Simulation summary

harmonic transition-state theory on RPBE//rev-vdW-DF2 predicts that the reaction MoHCp(CO)3* → MoCp(CO)3* + H* on Mo(110) precovered with 9.1 NH per nm² (in-plane cell area 1.75 nm²) (remark: the layer has a lower arrangement that the search missed; no saddle was found on the path; may be too fast, as any rise to the separated fragments isn't counted) has a log10 of the reaction probability per collision from the gas (300 °C, if the layer doesn't block it) of -1.5. harmonic transition-state theory on r2SCAN+rVV10//rev-vdW-DF2 predicts that the reaction HI* → H* + I* on Ru(0001) precovered with 1.9 (EtCp) per nm² (1.59 nm² cell) (remark: the same calculation in rev-vdW-DF2 missed its lab check on clean surfaces' barriers; any barrier to entering the layer is left out) has a log10 of the reaction probability per collision from the gas (300 °C, if the layer doesn't block it) of 0.0. harmonic transition-state theory on r2SCAN+rVV10//rev-vdW-DF2 gives the reaction Ir(acac)3* → Ir(CH3C(O)CC(CH3)O)(acac)2* + H* on Ir(111) precovered with 3.7 CH3 per nm² (1.61 nm² cell, acac: acetylacetonate) (remark: the same calculation in rev-vdW-DF2 missed its lab check on clean surfaces' barriers; any barrier to entering the layer is left out; may be too fast, as any rise to the separated fragments isn't counted) a log10 of the reaction probability per collision from the gas (300 °C, if the layer doesn't block it) of 0.0. harmonic transition-state theory on RPBE//rev-vdW-DF2 gives the reaction Rh(MeCp)(chd)* → Rh(chd)* + (MeCp)* on Rh(111) precovered with 10.2 H per nm² (1.57 nm² cell, chd: 1,3-cyclohexadiene) (remark: the path may rise further; any barrier to entering the layer is left out; only an estimate, as no saddle converged; may be too fast, as any rise to the separated fragments isn't counted) a log10 of the reaction probability per collision from the gas (300 °C, if the layer doesn't block it) of -18.6.